Computed values

We ran r2SCAN+rVV10 on Na₂Ti₂Sb₂O (No. 139) and found that its largest local moment is 0.52 Bohr magnetons, its μ0M is 0.00 T, its magnitude of the spin polarization at the Fermi level is 0.00 % and its min(E_non-FM) − EFM is -24 meV per magnetic atom.

When BaSn₂Cl₆ (No. 14) is calculated with HSE06+D3, the theoretical minimum direct energy gap is 4.44 eV, the theoretical fundamental gap including spin–orbit effects is 4.31 eV, the density is 3.98 g cm⁻³ and the E_compound − E_competing phases is -5 meV/atom.

We ran r2SCAN, without spin-orbit coupling, over all directions on CuAuGa2O4 (P-6m2) and found that its electron effective mass is 0.47 m₀.

We ran r2SCAN on ErBiO₃ (No. 73) (spin-paired calculation) and found that its formation energy is -2.55 eV atom⁻¹.

We ran r2SCAN on LaScCu₄ (No. 191) and found that its atomic volume is 18.0 A^3/atom.

We ran r2SCAN on Y₄C (No. 164) and found that its density is 4.40 g cm⁻³, its E_compound − E_competing phases is 86 meV/atom, its cohesive energy per atom is 4.98 eV atom⁻¹ and its N(EF) is 0.67 per eV per atom.

We ran r2SCAN+rVV10 on ZrBi (No. 225) and found that its bulk modulus is 89 GPa.

We ran r2SCAN+rVV10 on Ba₂SnTe₃ (No. 62) and found that its density is 4.83 g cm⁻³, its E_compound − E_competing phases is 197 meV/atom and its cohesive energy per atom is 3.88 eV atom⁻¹.

When a (110)-oriented surface of zincblende InAs is calculated with RPBE (remark: on (110), C next to In, O to As and In), the dissociative adsorption barrier of gas-phase CO₂ (RPBE) is 2.435 eV.

When CuCd₂GaSe₂S₂ (No. 8) is calculated with r2SCAN+rVV10, the magnetization M is 0.00 μ_B/atom.

We ran r2SCAN on Ruddlesden-Popper Sr₃Fe₂O₇ and found that its elongation of the Wulff shape is 1, its Wulff shape flatness is 1.59, its percentage of total facet area from the dominant form in the equilibrium morphology is 44 %, its Wulff-averaged surface energy is 0.93 J/m², its energy of formation for a particle 5 nanometres in size is -2.329 eV atom⁻¹ and its degree of sphericity of the equilibrium crystal habit is 0.85.

When Cu2AlBO4 (I-4) is calculated with an optimally tuned hybrid (PBE-based), the tuned short-range exact-exchange admixture is 34.0 % and the quadratic spread of the Wannier function used to tune the functional is 1.13 Å².